Simulation summary

DFT-PBEsol run on Cs2SeBr6 in Fm-3m finished: volume = 33.8 Å³/atom
PET-OMAD-S (machine-learned potential) run on Si7Sn5 in P3m1, under biaxial strain of +0.8% in the (10-10) plane finished: volume = 25.8 Å³/atom
PET-OMAD-S (machine-learned potential) run on O3Y2 in R-3c, under biaxial strain of -1.5% in the (0001) plane finished: energy relative to the unstrained cell = 6.875 meV/atom, mean in-plane stress, positive in tension = -4.825 GPa
DFT (LDA) run on zinc-blende SiGe in F-43m, +2% uniaxial strain along [111], other dimensions held finished: hole mass (harmonic mean over directions) = 0.126 m_e, energy relative to the unstrained cell = 4.657 meV/atom, uniaxial stress, positive in tension = 3.574 GPa
DFT (LDA) run on Si2WZr in Pmmm, pressure: 3 GPa finished: density of states within about 0.2 eV of the Fermi level = 0.546 states/eV per atom, mean Fermi velocity = 5.520 10⁵ m/s
DFT-PBEsol run on Ba2FeNbO6 in P4/mmm, -0.75% biaxial strain in the (001) plane finished: calculated band gap = 0.00 eV
MACE-MPA-0 (machine-learned potential) run on GeHfSe6Si in P2 (remark: without LO-TO splitting) finished: top optical phonon = 395 cm-1
DFT-HSE06 run on Ge7Si3 in R3m, uniaxially strained by +4.5% along [0001], zero transverse strain (remark: doubtful: the step to a band edge, which was taken from another method's bands, may not hold here) finished: calculated smallest direct gap = 0.610 eV
DFT-r2SCAN run on NbW in R-3m finished: density of states within about 0.2 eV of the Fermi level = 0.863 states/eV per atom
PET-OMat-S (machine-learned potential) run on Si6Sn5 in C2/c, pressure: 4 GPa finished: volume = 21.0 Å³/atom
WC run on Hf2ZrC3 in P-3m1, on the lattice of Hf2TiC3 finished: density of states within about 0.2 eV of the Fermi level = 0.138 states/eV per atom
DFT-PBEsol run on GeO4Si in Immm finished: energy relative to the P-421m order = 2.622 meV/atom
MACE-MPA-0 (machine-learned potential) run on ZnMnSeS in P3m1, +1.6% biaxial strain in the (0001) plane finished: volume = 23.6 Å³/atom
DFT-r2SCAN run on AsGaIn3N3 in P3m1, under biaxial strain of +2% in the (11-20) plane finished: calculated band gap = 0.00 eV
GLLB-SC run on MoS4W, 2D form, isotropic in-plane strain of +1.5% finished: mean electron mass = 0.35 m_e
PET-OMat-S (machine-learned potential) run on CNi8O in P4/mmm, uniaxially strained by +3% along [001], zero transverse strain finished: energy relative to the unstrained cell = 5.214 meV/atom, uniaxial stress, positive in tension = 4.863 GPa